Calculated properties

BSb in F-43m by DFT (PBEsol) → hole mass (harmonic mean over directions) 0.206 m_e
AgAl5Se8 in F-43m, -1.5% biaxial strain in the (001) plane by DFT (PBE) → hole mass (harmonic mean over directions) 0.707 m_e, energy relative to the unstrained cell 1.557 meV/atom, mean in-plane stress, positive in tension -0.748 GPa
Al5P3As2 in R3m, +4.5% biaxial strain in the (0001) plane by PBE+D3(BJ) → hole mass (harmonic mean over directions) 0.287 m_e
GaAl2PAs2 in Cm, -0.75% biaxial strain in the (001) plane by DFT (PBEsol) → hole mass (harmonic mean over directions) 0.226 m_e, energy relative to the unstrained cell 1.132 meV/atom, mean in-plane stress, positive in tension -1.032 GPa
Cu2ScAlO4 (copper scandium aluminum oxide) in P2/m, No. 10 by DFT-LDA (remark: doubtful) → hole mass (harmonic mean over directions) 1.187 m_e
Li2TeO3 in Cc, No. 9 by WC (remark: doubtful) → hole mass (harmonic mean over directions) 2.133 m_e
WSSe in Cm by vdW-DF-cx → hole mass (harmonic mean over directions) 0.770 m_e
VReSe4, sheet, on the lattice of VReS4 by DFT (PBEsol) → hole mass (harmonic mean over directions) 1.237 m_e
GeC in R-3m, at 3 GPa by GFN1-xTB (tight binding) (remark: doubtful: it relaxed to a cell whose proportions differ from the given one's by over 8%) → hole mass (harmonic mean over directions) 0.841 m_e
AlB4N3As2 in Cm by r2SCAN+D3(BJ) → hole mass (harmonic mean over directions) 0.478 m_e
LiBiO3 (lithium bismuth oxide) in R-3c, No. 167 by DFT-LDA (remark: doubtful) → hole mass (harmonic mean over directions) 3.011 m_e
GaVO4 (gallium vanadium oxide) in Cmmm, No. 65 by LAK → hole mass (harmonic mean over directions) 1.754 m_e